DFT results

Compound, Symmetry, Case, Functional, ΔE_f [eV/atom]
Co3I8Li2, "R-3m, #166", -, r2SCAN+U, -0.58
ClCu2O4P, "P2_1/c, #14", -, r2SCAN, -1.38
NpRh2Si2, "I4/mmm, #139", -, r2SCAN, -1.04
melilite-type Be2O7SiY2, -, -, r2SCAN, -3.45
CrPRu, "Pnma, #62", -, r2SCAN, -0.63
Ca(OH)2·H2O, Pm, -, r2SCAN+D3, -1.66
Li2Y3Mg, R-3m, no spin, r2SCAN, 0.11
Cu2F6K, "Ima2, #46", -, r2SCAN, -2.09
Co3HSi, "I4/mcm, #140", -, r2SCAN, -0.15
C5N4Si8, "P31m, #157", -, PBE, -0.50
Hf2Se3S3, Pm, -, r2SCAN+rVV10, -1.30
Cs5GdS4, "P-42m, #111", -, PBE, -1.23